* FeNi15Zn4 [P4/mmm]: DFT-r2SCAN Fermi-level DOS projected onto Fe 3d orbitals (per eV per Fe atom) 0.36, Fermi-level DOS projected onto Ni 3d orbitals (per eV per Ni atom) 0.62, Fermi-level DOS projected onto Zn 3d orbitals (per eV per Zn atom) 0.024
* MnPaGe2O8 [I-4m2, no. 119]: DFT-r2SCAN mean combined spin moment of each Mn atom and the polarization it induces 3.99 μ_B